First-principles data

[r2SCAN ΔSCF] rhombohedral perovskite AlLaO3, Sr_La-F_O complex, charge 0, atom: Sr with 1 F at 2.54 Å, 11 O at 2.61 to 2.83 Å and 2 Al at 3.22 Å, part of the defect (remark: such values missed their lab check, which had only other elements): Sr 3d core-level shift with respect to Sr_La in the -1 charge state = 0.29 eV, initial-state Sr 3d binding-energy shift with respect to the Sr_La defect with charge -1 = 0.26 eV, final-state relaxation contribution to the Sr 3d BE shift (reference: Sr on the La sublattice at charge -1) = 0.03 eV
[HSE06 ΔSCF on r2SCAN geometries] m-ZrO2, Sr_Zr-Si_Zr complex, charge -2, atom: Sr with 7 O at 2.26 to 2.53 Å, part of the defect (remark: such values missed their lab check, which had only other elements): Sr 3d core-level shift with respect to Sr_Zr in the -2 charge state = 0.45 eV
[HSE06 ΔSCF on r2SCAN geometries] hexagonal La2O3 (P-3m1), Hf on La's site next to Sr on La's site, charge -2, on the O site with 4 La at 2.37 to 2.45 Å, atom: Sr with 7 O at 2.42 to 3.01 Å, part of the defect (remark: such values missed their lab check, which had only other elements): Sr 3d core-level shift with respect to Sr_La in the -1 charge state = 0.13 eV
[r2SCAN ΔSCF] tetragonal TiSrO3 (I4/mcm, No. 140), point defect Nb_Ti, charge +1, atom: Sr with 12 O at 2.65 to 2.88 Å, 3.4 Å from the defect (remark: such values missed their lab check, which had only other elements): EB(Sr 3d) − EB(Sr 3d, perfect crystal) = 0.05 eV, Sr 3d initial-state CLS vs. defect-free bulk = 0.04 eV, ΔEB(Sr 3d) due to final-state effects (vs. the pristine host) = 0.01 eV